DFT results

[band alignment in G0W0 (on r2SCAN's bands)] rhombohedral GaAlSeS2(0001) surface [R-3m, #166]: G0W0 ionization potential = 8.46 eV, EA (G0W0, most stable surface) = 5.48 eV
[r2SCAN+rVV10] orthorhombic MgHF [Pmn21, #31]: theoretical bandgap energy = 5.40 eV
[PBE] K4NaAlO4 [I-4]: average volume per atom = 18.4 Å^3/atom
[r2SCAN] cubic YAu2Sn [Fm-3m, #225], no spin: average volume per atom = 21.4 Å^3/atom